Relaxed structures from a DFT study of Hf on Si's site at the I3 (T2) stacking fault on (0001) in Si (P63/mmc)

They can include metastable forms, forms that only their symmetry keeps from distorting, and reference structures, such as a clean host or a free molecule. Many lattices were held, and may come from another functional. Learned potentials proposed many of the starting structures, and made any amorphous part.

A periodic cell with the fault and a point defect at one site (1 Hf and 239 Si atoms), relaxed in r2SCAN:
240
Lattice="11.487 -6.632 0 0 13.264 0 0 0 31.6319" pbc="T T T"
Si 5.743 -3.317 0.027
Si 9.574 -3.318 0.032
Si -0.001 0 0.033
Si 3.826 -0.002 0.031
Si 7.657 0 0.027
Si 1.912 3.314 0.032
Si 5.743 3.315 0.027
Si 9.572 3.318 0.032
Si -0.001 6.632 0.027
Si 3.828 6.632 0.027
Si 7.659 6.63 0.032
Si 1.914 9.95 0.031
Si 5.743 -3.316 2.397
Si 9.575 -3.32 2.404
Si 0 -0.001 2.405
Si 3.825 -0.001 2.404
Si 7.658 -0.001 2.397
Si 1.912 3.312 2.404
Si 5.744 3.316 2.397
Si 9.574 3.32 2.404
Si 0 6.63 2.397
Si 3.829 6.631 2.397
Si 7.662 6.631 2.404
Si 1.913 9.951 2.404
Si 7.657 -4.421 3.199
Si 1.909 -1.103 3.217
Si 5.742 -1.105 3.197
Si 9.573 -1.107 3.197
Si 0 2.203 3.217
Si 3.83 2.211 3.199
Si 7.659 2.211 3.197
Si 1.914 5.525 3.197
Si 5.745 5.527 3.197
Si 9.578 5.529 3.217
Si 0 8.841 3.199
Si 3.828 8.843 3.197
Si 7.659 -4.422 5.568
Si 1.914 -1.105 5.597
Si 5.744 -1.107 5.566
Si 9.574 -1.106 5.566
Si 0 2.208 5.597
Si 3.829 2.21 5.568
Si 7.658 2.211 5.566
Si 1.914 5.526 5.566
Si 5.744 5.525 5.566
Si 9.574 5.527 5.597
Si 0.001 8.842 5.568
Si 3.83 8.842 5.566
Si 5.744 -3.317 6.366
Si 9.569 -3.315 6.376
Si 0 -0.001 6.428
Si 3.833 0.002 6.375
Si 7.658 -0.001 6.361
Si 1.919 3.317 6.376
Si 5.744 3.315 6.366
Si 9.573 3.31 6.376
Si 0 6.631 6.366
Si 3.829 6.631 6.361
Si 7.654 6.634 6.376
Si 1.915 9.942 6.375
Si 5.737 -3.312 8.733
Si 9.561 -3.318 8.744
Si 3.834 0.01 8.743
Si 7.659 0 8.726
Si 1.926 3.314 8.744
Si 5.751 3.319 8.733
Si 9.58 3.306 8.744
Si 0.001 6.623 8.733
Si 3.83 6.631 8.726
Si 7.654 6.642 8.744
Si 1.908 9.938 8.743
Si 0 0 8.842
Si 7.648 -4.416 9.541
Si 5.75 -1.104 9.537
Si 9.569 -1.102 9.537
Si 3.84 2.216 9.541
Si 7.658 2.205 9.537
Si 1.92 5.53 9.537
Si 5.739 5.528 9.537
Si 0.001 8.83 9.541
Si 3.831 8.836 9.537
Si 1.977 -1.142 9.606
Si 0 2.282 9.608
Si 9.511 5.49 9.608
Hf 0 -0.001 11.681
Si 7.653 -4.418 11.905
Si 5.795 -1.118 11.902
Si 9.558 -1.054 11.902
Si 3.836 2.214 11.905
Si 7.622 2.172 11.902
Si 5.693 5.514 11.902
Si 1.93 5.577 11.902
Si 0.001 8.836 11.905
Si 3.866 8.803 11.902
Si 2.178 -1.257 11.967
Si 0.001 2.512 11.971
Si 9.31 5.375 11.97
Si 5.743 -3.316 12.706
Si 9.501 -3.229 12.728
Si 3.94 0.019 12.727
Si 7.658 -0.001 12.713
Si 9.534 3.21 12.728
Si 5.745 3.316 12.706
Si 1.988 3.402 12.728
Si 0.001 6.631 12.706
Si 3.829 6.631 12.713
Si 7.547 6.651 12.728
Si 1.955 9.842 12.728
Si 0 0 14.604
Si 5.745 -3.316 15.056
Si 9.565 -3.32 15.066
Si 3.83 0.01 15.066
Si 7.659 0 15.062
Si 1.924 3.312 15.066
Si 5.744 3.316 15.056
Si 9.581 3.311 15.066
Si 0.001 6.633 15.056
Si 3.83 6.632 15.062
Si 7.658 6.642 15.066
Si 1.907 9.943 15.066
Si 9.653 -5.573 15.733
Si 1.834 1.059 15.732
Si 0 11.147 15.733
Si 3.829 -2.21 15.836
Si 0.001 4.421 15.836
Si 7.659 4.422 15.836
Si 7.655 -2.211 15.855
Si 5.745 1.108 15.855
Si 9.575 1.102 15.855
Si 3.833 4.421 15.855
Si 1.913 7.735 15.855
Si 5.742 7.741 15.855
Si 9.594 -5.539 18.133
Si 1.893 1.093 18.133
Si 0 11.079 18.133
Si 3.83 -2.211 18.207
Si 7.658 -2.212 18.222
Si 5.743 1.106 18.222
Si 9.573 1.106 18.222
Si 0 4.423 18.208
Si 3.829 4.421 18.222
Si 7.657 4.421 18.208
Si 1.914 7.739 18.222
Si 5.744 7.738 18.222
Si 5.741 -3.314 19.009
Si 9.577 -3.336 18.979
Si 0 0.001 18.983
Si 3.809 0.008 18.979
Si 7.658 0 19.012
Si 1.911 3.296 18.979
Si 5.746 3.318 19.01
Si 9.589 3.33 18.979
Si 0 6.63 19.009
Si 3.829 6.632 19.012
Si 7.678 6.639 18.979
Si 1.899 9.962 18.979
Si 9.573 -3.325 21.337
Si -0.001 0 21.338
Si 3.819 0.004 21.337
Si 1.912 3.307 21.337
Si 9.579 3.322 21.337
Si 7.666 6.636 21.337
Si 1.906 9.954 21.337
Si 5.741 -3.315 21.358
Si 7.657 0 21.36
Si 5.745 3.317 21.358
Si -0.001 6.63 21.358
Si 3.828 6.632 21.36
Si 7.659 -4.422 22.144
Si 1.91 -1.103 22.142
Si 5.735 -1.1 22.142
Si 9.572 -1.114 22.142
Si -0.001 2.207 22.142
Si 3.827 2.21 22.144
Si 7.665 2.216 22.142
Si 1.914 5.518 22.142
Si 5.75 5.532 22.142
Si 9.575 5.529 22.142
Si -0.001 8.845 22.144
Si 3.82 8.848 22.142
Si 7.657 -4.421 24.516
Si 1.912 -1.104 24.515
Si 5.739 -1.103 24.515
Si 9.571 -1.109 24.516
Si -0.001 2.21 24.515
Si 3.828 2.211 24.516
Si 7.661 2.213 24.516
Si 1.914 5.523 24.516
Si 5.746 5.529 24.516
Si 9.573 5.528 24.515
Si -0.001 8.843 24.516
Si 3.824 8.845 24.515
Si 5.741 -3.315 25.315
Si 9.572 -3.318 25.318
Si -0.001 0 25.317
Si 3.826 0.001 25.318
Si 7.657 0 25.314
Si 11.486 -0.001 25.315
Si 1.913 3.314 25.318
Si 5.744 3.317 25.315
Si 9.573 3.318 25.318
Si 3.828 6.632 25.314
Si 7.659 6.633 25.318
Si 1.912 9.95 25.318
Si 5.742 -3.316 27.687
Si 9.572 -3.317 27.688
Si -0.001 0 27.687
Si 3.827 0 27.688
Si 7.657 0 27.686
Si 1.913 3.315 27.688
Si 5.743 3.316 27.687
Si 9.572 3.317 27.688
Si -0.001 6.632 27.687
Si 3.828 6.632 27.686
Si 7.658 6.632 27.688
Si 1.913 9.949 27.688
Si 7.657 -4.421 28.49
Si 1.913 -1.105 28.49
Si 5.742 -1.105 28.488
Si 9.572 -1.106 28.488
Si -0.001 2.21 28.49
Si 3.828 2.211 28.49
Si 7.658 2.211 28.488
Si 1.914 5.526 28.488
Si 5.743 5.527 28.488
Si 9.572 5.527 28.49
Si -0.001 8.843 28.49
Si 3.827 8.843 28.488
Si 7.659 -4.422 30.862
Si 1.913 -1.105 30.86
Si 5.742 -1.105 30.859
Si 9.572 -1.107 30.859
Si 0 2.209 30.861
Si 3.827 2.21 30.862
Si 7.658 2.211 30.859
Si 1.914 5.525 30.859
Si 5.744 5.527 30.859
Si 9.573 5.527 30.861
Si 0 8.844 30.862
Si 3.828 8.843 30.859

A periodic cell with the fault and a point defect at one site (1 Hf and 239 Si atoms), relaxed in r2SCAN:
240
Lattice="11.487 -6.632 0 0 13.264 0 0 0 31.6319" pbc="T T T"
Si 5.748 -3.315 0.017
Si 9.575 -3.314 0.021
Si 0.003 0.002 0.02
Si 3.833 0.001 0.02
Si 7.661 0.004 0.019
Si 1.917 3.318 0.02
Si 5.749 3.319 0.021
Si 9.575 3.318 0.02
Si 0.003 6.635 0.017
Si 3.834 6.633 0.019
Si 7.661 6.633 0.02
Si 1.917 9.949 0.021
Si 5.756 -3.311 2.383
Si 9.58 -3.31 2.389
Si 0.01 0.006 2.387
Si 3.842 0.004 2.386
Si 7.67 0.011 2.386
Si 1.925 3.325 2.386
Si 5.759 3.325 2.389
Si 9.581 3.323 2.387
Si 0.01 6.64 2.383
Si 3.844 6.637 2.386
Si 7.669 6.635 2.387
Si 1.924 9.952 2.389
Si 7.667 -4.42 3.185
Si 1.927 -1.1 3.183
Si 5.76 -1.101 3.18
Si 9.584 -1.095 3.18
Si 0.011 2.218 3.183
Si 3.844 2.219 3.175
Si 7.671 2.22 3.194
Si 1.927 5.539 3.18
Si 5.758 5.533 3.194
Si 9.584 5.533 3.186
Si 0.006 8.849 3.185
Si 3.844 8.847 3.18
Si 1.934 -1.1 5.549
Si 5.772 -1.096 5.546
Si 9.588 -1.086 5.546
Si 0.015 2.225 5.549
Si 3.854 2.225 5.538
Si 1.937 5.547 5.546
Si 3.854 8.846 5.546
Si 7.667 -4.42 5.553
Si 7.681 2.229 5.565
Si 5.771 5.537 5.565
Si 9.593 5.538 5.553
Si 0.006 8.849 5.553
Si 9.575 -3.297 6.325
Si 0.02 0.011 6.346
Si 3.858 0.013 6.323
Si 1.94 3.334 6.323
Si 1.932 9.94 6.325
Si 5.759 -3.305 6.354
Si 7.678 0.017 6.358
Si 5.762 3.327 6.36
Si 9.593 3.338 6.376
Si 0.018 6.64 6.354
Si 3.854 6.64 6.358
Si 7.688 6.639 6.376
Si 5.763 -3.307 8.725
Si 9.563 -3.287 8.683
Si 0.023 0.013 8.711
Si 3.878 0.014 8.682
Si 7.685 0.025 8.729
Si 5.765 3.328 8.731
Si 1.951 3.351 8.682
Si 0.018 6.644 8.725
Si 3.865 6.643 8.729
Si 1.935 9.925 8.683
Si 9.599 3.363 8.754
Si 7.712 6.631 8.754
Si 1.97 -1.117 9.406
Si 0.017 2.264 9.406
Si 7.676 -4.414 9.525
Si 5.773 -1.092 9.518
Si 9.59 -1.091 9.525
Si 3.839 2.216 9.505
Si 7.685 2.237 9.535
Si 1.941 5.546 9.518
Si 5.78 5.536 9.535
Si 0.016 8.854 9.525
Si 3.85 8.85 9.525
Si 9.633 5.561 9.621
Si 11.367 -4.176 11.712
Si 2.067 11.932 11.712
Si 5.777 -1.087 11.891
Si 9.55 -1.05 11.898
Si 3.81 2.2 11.878
Si 11.48 2.208 11.898
Si 7.692 2.281 11.907
Si 1.947 5.547 11.891
Si 5.822 5.521 11.907
Si 3.865 8.795 11.898
Si 7.652 8.838 11.898
Si 9.868 5.697 12.015
Si 5.746 -3.309 12.69
Si 9.5 -3.236 12.7
Si 3.823 -0.035 12.658
Si 7.664 0.069 12.692
Si 1.882 3.328 12.658
Si 5.74 3.314 12.689
Si 9.621 3.422 12.691
Si 0.008 6.631 12.69
Si 3.892 6.602 12.692
Si 7.774 6.621 12.691
Si 1.947 9.845 12.7
Hf 0.658 0.38 12.935
Si 3.777 -0.023 15.027
Si 7.624 -0.008 15.041
Si 11.463 -0.007 15.043
Si 1.868 3.282 15.027
Si 5.727 3.306 15.039
Si 9.552 3.296 15.043
Si 3.805 6.606 15.041
Si 7.63 6.624 15.043
Si 5.726 9.93 15.043
Si 9.553 -3.32 15.052
Si 1.902 9.933 15.052
Si 11.321 6.536 15.275
Si 7.633 -2.219 15.84
Si 11.462 -2.218 15.841
Si 1.841 1.063 15.849
Si 5.7 1.095 15.827
Si 9.538 1.089 15.84
Si 3.798 4.389 15.827
Si 7.643 4.412 15.843
Si 1.895 7.719 15.84
Si 5.713 7.715 15.84
Si 3.811 11.035 15.841
Si 11.461 4.325 15.928
Si 9.476 7.763 15.928
Si 7.631 -2.221 18.215
Si 11.461 -2.225 18.214
Si 1.882 1.087 18.228
Si 5.712 1.092 18.203
Si 9.545 1.088 18.213
Si 3.802 4.401 18.203
Si 7.636 4.408 18.217
Si 1.892 7.719 18.215
Si 5.715 7.722 18.214
Si 3.804 11.038 18.214
Si 11.464 4.373 18.279
Si 9.519 7.741 18.279
Si 9.545 -3.31 19.034
Si 3.804 -0.016 19.007
Si 7.628 -0.012 19.005
Si 11.462 -0.014 19.008
Si 1.888 3.302 19.007
Si 5.718 3.301 19.002
Si 9.534 3.289 19.033
Si 3.804 6.612 19.005
Si 7.615 6.613 19.033
Si 11.45 6.611 19.016
Si 1.906 9.921 19.034
Si 5.719 9.933 19.008
Si 9.551 -3.317 21.377
Si 3.806 -0.013 21.359
Si 7.633 -0.011 21.358
Si 11.465 -0.012 21.359
Si 1.891 3.302 21.359
Si 5.72 3.302 21.356
Si 9.543 3.298 21.377
Si 3.807 6.616 21.358
Si 7.627 6.615 21.377
Si 11.463 6.618 21.365
Si 1.903 9.93 21.378
Si 5.722 9.935 21.359
Si 11.466 -4.433 22.156
Si 5.721 -1.118 22.153
Si 9.55 -1.107 22.162
Si 3.807 2.198 22.151
Si 7.629 2.196 22.162
Si 11.467 2.197 22.157
Si 1.892 5.514 22.153
Si 5.716 5.509 22.162
Si 9.549 5.513 22.159
Si 3.816 8.824 22.162
Si 7.637 8.832 22.157
Si 1.894 12.146 22.157
Si 11.473 -4.429 24.525
Si 5.729 -1.114 24.523
Si 9.557 -1.109 24.529
Si 3.814 2.202 24.522
Si 7.64 2.201 24.529
Si 11.473 2.202 24.526
Si 1.9 5.518 24.523
Si 5.726 5.516 24.529
Si 9.558 5.518 24.527
Si 3.818 8.831 24.529
Si 7.643 8.836 24.526
Si 1.901 12.151 24.525
Si 9.559 -3.322 25.321
Si 3.816 -0.007 25.322
Si 7.642 -0.008 25.326
Si 11.474 -0.007 25.325
Si 1.901 3.308 25.322
Si 5.727 3.307 25.325
Si 9.558 3.307 25.322
Si 3.814 6.622 25.326
Si 7.643 6.624 25.322
Si 11.473 6.624 25.323
Si 1.902 9.94 25.321
Si 5.731 9.941 25.325
Si 9.567 -3.319 27.688
Si 3.823 -0.003 27.689
Si 7.651 -0.004 27.691
Si 11.481 -0.003 27.691
Si 1.909 3.312 27.689
Si 5.736 3.312 27.691
Si 9.566 3.312 27.689
Si 3.822 6.628 27.691
Si 7.652 6.628 27.689
Si 11.481 6.629 27.69
Si 1.909 9.945 27.688
Si 5.738 9.945 27.691
Si 11.482 -4.424 28.487
Si 5.738 -1.108 28.488
Si 9.567 -1.108 28.487
Si 3.824 2.208 28.489
Si 7.653 2.208 28.487
Si 11.482 2.208 28.486
Si 1.909 5.523 28.488
Si 5.739 5.523 28.487
Si 9.567 5.524 28.486
Si 3.824 8.84 28.487
Si 7.654 8.84 28.486
Si 1.91 12.156 28.487
Si 7.661 -4.421 30.853
Si 1.917 -1.105 30.855
Si 5.747 -1.103 30.855
Si 9.575 -1.104 30.855
Si 0.002 2.212 30.855
Si 3.832 2.213 30.856
Si 7.661 2.213 30.853
Si 1.918 5.528 30.854
Si 5.747 5.528 30.853
Si 9.576 5.528 30.854
Si 0.002 8.845 30.853
Si 3.832 8.844 30.855

A periodic cell with the fault and a point defect at one site (1 Hf and 239 Si atoms), relaxed in r2SCAN:
240
Lattice="11.487 -6.632 0 0 13.264 0 0 0 31.6319" pbc="T T T"
Si 9.573 -3.318 0.02
Si 3.828 -0.002 0.02
Si 7.657 -0.002 0.017
Si 1.913 3.314 0.02
Si 5.743 3.314 0.016
Si 9.572 3.315 0.02
Si -0.001 6.63 0.016
Si 3.828 6.63 0.017
Si 7.658 6.63 0.02
Si 1.914 9.947 0.02
Si 5.743 9.946 0.016
Si -0.001 13.262 0.021
Si 9.573 -3.318 2.388
Si 3.828 -0.003 2.388
Si 7.657 -0.002 2.383
Si 1.913 3.314 2.388
Si 5.743 3.314 2.382
Si 9.571 3.315 2.388
Si -0.001 6.63 2.382
Si 3.828 6.63 2.383
Si 7.658 6.629 2.388
Si 1.915 9.947 2.388
Si 5.742 9.946 2.382
Si -0.001 13.262 2.389
Si 5.745 -1.108 3.182
Si 9.572 -1.105 3.181
Si -0.001 2.208 3.189
Si 3.83 2.21 3.18
Si 7.656 2.208 3.182
Si 1.914 5.527 3.181
Si 5.741 5.524 3.181
Si 9.573 5.525 3.189
Si 0 8.839 3.18
Si 3.83 8.84 3.182
Si 7.656 8.842 3.18
Si 1.913 12.158 3.189
Si 5.747 -1.109 5.548
Si 9.571 -1.103 5.548
Si 3.834 2.212 5.545
Si 7.654 2.206 5.548
Si 1.915 5.529 5.548
Si 5.739 5.523 5.548
Si 0 8.835 5.545
Si 3.832 8.838 5.548
Si 7.652 8.844 5.545
Si 0 2.208 5.559
Si 9.572 5.525 5.559
Si 1.914 12.157 5.559
Si 9.565 -3.313 6.339
Si 3.836 0.002 6.339
Si 1.921 3.319 6.339
Si 9.571 3.305 6.339
Si 7.65 6.634 6.339
Si 1.915 9.937 6.339
Si 7.657 -0.002 6.352
Si 5.745 3.316 6.354
Si -0.001 6.628 6.354
Si 3.828 6.63 6.352
Si 5.741 9.947 6.354
Si -0.001 13.262 6.368
Si 9.559 -3.306 8.702
Si 3.845 0.003 8.702
Si 7.657 -0.001 8.722
Si 1.927 3.326 8.702
Si 5.744 3.315 8.724
Si 9.568 3.297 8.702
Si 0 6.629 8.724
Si 3.829 6.63 8.721
Si 7.641 6.635 8.702
Si 1.918 9.929 8.702
Si 5.742 9.947 8.724
Si 0 13.262 8.747
Si 5.748 -1.107 9.527
Si 9.57 -1.103 9.526
Si 0 2.246 9.476
Si 3.828 2.208 9.517
Si 7.655 2.206 9.527
Si 1.916 5.529 9.526
Si 5.739 5.525 9.527
Si 9.541 5.507 9.476
Si 0 8.842 9.517
Si 3.832 8.837 9.527
Si 7.659 8.84 9.517
Si 1.946 12.138 9.477
Si 2.122 -1.227 11.808
Si 0.001 2.448 11.807
Si 9.364 5.405 11.807
Si 5.776 -1.111 11.899
Si 9.559 -1.076 11.898
Si 3.832 2.211 11.888
Si 7.639 2.182 11.899
Si 5.711 5.521 11.899
Si 1.927 5.556 11.899
Si 0.001 8.839 11.888
Si 3.849 8.813 11.899
Si 7.656 8.843 11.889
Hf -0.001 13.261 12.609
Si 9.54 -3.272 12.696
Si 3.884 0.004 12.696
Si 7.658 -0.002 12.702
Si 5.744 3.314 12.692
Si 9.549 3.264 12.696
Si 1.947 3.36 12.696
Si 0 6.631 12.692
Si 3.829 6.63 12.702
Si 7.602 6.635 12.697
Si 1.938 9.896 12.696
Si 5.744 9.946 12.692
Si 5.74 3.312 15.046
Si 0 6.635 15.045
Si 5.748 9.944 15.046
Si 9.575 -3.316 15.05
Si 3.83 -0.004 15.05
Si 7.658 -0.002 15.051
Si 1.913 3.316 15.05
Si 9.57 3.315 15.051
Si 3.829 6.63 15.051
Si 7.657 6.628 15.051
Si 1.918 9.946 15.05
Si 0 13.262 15.205
Si 7.659 -2.212 15.845
Si 5.744 1.102 15.845
Si 9.571 1.104 15.845
Si 0 4.424 15.842
Si 3.828 4.42 15.845
Si 7.655 4.417 15.843
Si 1.916 7.736 15.845
Si 5.743 7.734 15.845
Si 3.833 11.049 15.842
Si 1.935 1.115 15.878
Si 9.552 7.747 15.878
Si 0 11.027 15.878
Si 7.657 -2.212 18.217
Si 1.929 1.112 18.243
Si 5.745 1.104 18.217
Si 9.573 1.101 18.217
Si 0 4.418 18.216
Si 3.831 4.42 18.217
Si 7.659 4.42 18.216
Si 1.915 7.733 18.217
Si 5.742 7.736 18.217
Si 9.558 7.743 18.243
Si 0 11.034 18.243
Si 3.829 11.052 18.216
Si 9.571 -3.31 19.021
Si 3.838 -0.005 19.021
Si 7.658 -0.002 19.011
Si 1.917 3.322 19.021
Si 5.745 3.315 19.01
Si 9.567 3.308 19.021
Si 0.001 6.629 19.01
Si 3.83 6.63 19.011
Si 7.65 6.627 19.021
Si 1.922 9.94 19.021
Si 5.743 9.947 19.01
Si 0.001 13.262 19.006
Si 9.573 -3.314 21.368
Si 3.833 -0.005 21.368
Si 7.658 -0.002 21.362
Si 1.914 3.318 21.368
Si 5.743 3.313 21.361
Si 9.568 3.312 21.368
Si 0 6.63 21.361
Si 3.829 6.63 21.362
Si 7.654 6.627 21.368
Si 1.919 9.944 21.368
Si 5.744 9.945 21.361
Si 0 13.261 21.358
Si 5.747 -1.11 22.159
Si 9.573 -1.104 22.159
Si 0 2.208 22.155
Si 3.829 2.208 22.155
Si 7.655 2.207 22.159
Si 1.914 5.528 22.159
Si 5.741 5.522 22.159
Si 9.573 5.524 22.155
Si 0 8.84 22.155
Si 3.832 8.839 22.159
Si 7.658 8.84 22.155
Si 1.914 12.156 22.155
Si 5.745 -1.109 24.527
Si 9.573 -1.106 24.527
Si 0 2.208 24.524
Si 3.829 2.209 24.524
Si 7.657 2.208 24.527
Si 1.914 5.526 24.527
Si 5.742 5.523 24.527
Si 9.573 5.525 24.524
Si 0 8.84 24.524
Si 3.831 8.84 24.527
Si 7.658 8.841 24.524
Si 1.914 12.157 24.524
Si 9.573 -3.318 25.321
Si 3.829 -0.003 25.321
Si 7.658 -0.002 25.324
Si 1.914 3.314 25.321
Si 5.742 3.313 25.324
Si 9.572 3.314 25.321
Si 0 6.631 25.324
Si 3.829 6.63 25.324
Si 7.658 6.63 25.321
Si 1.915 9.946 25.321
Si 5.744 9.945 25.324
Si 0 13.262 25.322
Si 9.572 -3.319 27.688
Si 3.828 -0.002 27.688
Si 7.658 -0.002 27.69
Si 1.914 3.313 27.688
Si 5.743 3.314 27.69
Si 9.572 3.314 27.688
Si 0 6.631 27.69
Si 3.829 6.63 27.69
Si 7.658 6.63 27.688
Si 1.914 9.946 27.688
Si 5.744 9.946 27.69
Si 0 13.262 27.689
Si 5.743 -1.107 28.486
Si 9.572 -1.108 28.486
Si 0 2.209 28.486
Si 3.828 2.208 28.487
Si 7.658 2.209 28.486
Si 1.914 5.524 28.486
Si 5.744 5.525 28.486
Si 9.572 5.525 28.486
Si 0 8.842 28.487
Si 3.828 8.841 28.486
Si 7.659 8.84 28.487
Si 1.914 12.157 28.486
Si 5.742 -1.107 30.853
Si 9.572 -1.108 30.853
Si 0 2.208 30.854
Si 3.828 2.208 30.854
Si 7.658 2.209 30.853
Si 1.914 5.524 30.853
Si 5.744 5.525 30.853
Si 9.572 5.525 30.854
Si 0 8.842 30.854
Si 3.828 8.841 30.853
Si 7.659 8.84 30.854
Si 1.914 12.157 30.854
